When CoPtOSe (R3m) is calculated with PBEsol, the volume is 13.5 Å³ per atom.
We ran PET-OMAD-S (machine-learned potential) on Sn3SiC4 (P-43m) and found that its volume is 14.3 Å³ per atom.
We ran MACE-MPA-0+D3(BJ) (machine-learned potential) on ZrSr2GeO6 (Pmm2) and found that its volume is 13.1 Å³ per atom.
When AuCu5I6 (P3m1) is calculated with SevenNet-0 (machine-learned potential), the volume is 28.7 Å³ per atom.